| Crystal | Case | Theory | Remark | Shortest Al–Al bond length [Å] | max. Al-Al bond distance [Å] | Interatomic distance of the Al-O bond (substrate to adsorbate) [Å] |
|---|---|---|---|---|---|---|
| bare Al(111) slab | surface Al atom (bonded to 8 Al, and to O of the adsorbate; level with the adsorbate-free surface's top heavy atom; one of 2 alike) beside reacted dicobalt hexacarbonyl tert-butylacetylene (rearranged), at a coverage of 0.91/nm² | r2SCAN+rVV10 | other products may be lower | 2.69 | 2.99 | 1.84 |